Simulation summary

DFT-HSE06 gives LiRuF6 (#149) (+2.4% biaxial (0001) strain at constant perpendicular cell length) a magnetic moment of 0.38 μB per atom. DFT (LDA) predicts that HfTiMoCo (P4mm) (on the lattice of HfTiMoPt) has a magnetic moment of 0.00 μB per atom. DFT (LDA) gives MnGa2Se4 (I-4) a magnetic moment of 0.71 μB per atom. DFT (LDA) predicts that Zr2Fe (#63) has a magnetic moment of 0.00 μB per atom. DFT-PBEsol predicts that Ba2LaRuO6 (R-3) (-0.75% biaxial strain in the (0001) plane) (remark: not the ground state) has a magnetic moment of 0.30 μB per atom. DFT-PBEsol gives Heusler MnCo2Sb (#225) a magnetic moment of 1.48 μB per atom. rVV10 predicts that CuAgS4O10 (P-1) (on the lattice of CuAgSe4O10) has a magnetic moment of 0.00 μB per atom. LC-ωPBE gives FeF4 (Cmmm) (+1.5% uniaxial strain along [100]) (remark: not the ground state) a magnetic moment of 0.00 μB per atom. TASK gives NaLi2MoF6 (#148) (under uniaxial strain of +1.5% in the [0001] direction) a magnetic moment of 0.30 μB per atom. optB86b-vdW+SOC predicts that BaMn2PAs (#107) has a magnetic moment of 0.58 μB per atom. sX-LDA gives α-O (under 1.5 GPa) a magnetic moment of 1.00 μB per atom. DFT-PBEsol predicts that Nb3Co2In3 (P-62m) has a magnetic moment of 0.22 μB per atom.